Crystal	System	Functional	Remark	Stable charge across the gap of amorphous InGa3Zn2O8 [e]
a-HfO2/a-InGa3Zn2O8 interface with a nearby oxygen vacancy	1.4 Å from interface 1 on the amorphous InGa3Zn2O8 side	HISS	one site in one model; shallow levels aren't counted; includes a wider rearrangement of the stack; a lower structure may be missing	2
In_Al near the a-Al2O3/a-InGa3Zn2O8 interface	a-Al2O3 side, 1.3 Å from interface 2, site with 4 O nearest neighbors	HISS	one site in one model; shallow levels aren't counted	0.00